Calculated properties

r2SCAN meta-GGA gives a zirconium dopant on an aluminum site (Zr(Al)) in monoclinic aluminum niobate (1 in 6) a net spin moment of the cell of 1 μB.

r²SCAN+rVV10 gives a (11-20) slab of corundum-type indium oxide (5.5 Å film) a surface energy of 1.66 J/m².

DFT-LDA predicts that a free-standing 2D crystal of Sn2PtS6 (space group R-3, #148) (1 layer) has an ionization potential of 6.85 eV.

r²SCAN+rVV10 gives a tungsten dopant on a molybdenum site (W(Mo)) (site 1 of 3) in Mo3VS3Te5 (space group P1, #1) (1 in 6) a lattice constant a of 3.401 Å, a lattice constant b of 5.901 Å, a lattice constant c of 13.85 Å, a mean distance from the doped site to its 6 nearest neighbours of 2.574 Å and a change in volume per atom of 0.076 %.

DFT (PBEsol) predicts that a slab cut parallel to the (100) plane of WIr3 (about 9 Å thick ({0001} on the underlying hexagonal axes), with Rh for the outermost Ir) has a work function of 5.20 eV.

WC predicts that a (100) slab of In2Ga3AsSb4 (space group Imm2, #44) (4.4 Å film) has an ionization potential of 4.67 eV.

r²SCAN+rVV10 predicts that a (110) slab of Sr2Ni3 (space group Cmce, #64) (4.5 Å film) has a density of states within about 0.4 eV of the Fermi level of 1.526 states/eV per atom.

r2SCAN meta-GGA predicts that Nb5Au2 (space group I4/mmm, #139) has a lattice constant a of 3.374 Å and a lattice constant c of 21.96 Å.